{"compound": "gaseous NH2I", "system": "name: iodoamine", "method": "ωB97X-D3(BJ)", "Hirshfeld charge of the nitrogen atom [e]": -0.27, "Hirshfeld net atomic charge on each hydrogen [e]": 0.12, "Hirshfeld charge of the iodine atom [e]": 0.03}